Computed values

thortveitite-type YDS | r2SCAN meta-GGA | total (electronic + ionic) dielectric constant 8.7
thorium(IV) silicate (ThSiO4) (I4_1/amd, no. 141) | HSE06 hybrid DFT | total (electronic + ionic) dielectric constant 12.1
pyrite-type MgSe2 (Pa-3, no. 205) | r2SCAN+rVV10 | total (electronic + ionic) dielectric constant 9.9
Ba6Sc2Al4O15 (barium scandium aluminum oxide) (Cc, no. 9) | r2SCAN meta-GGA | total (electronic + ionic) dielectric constant 21.1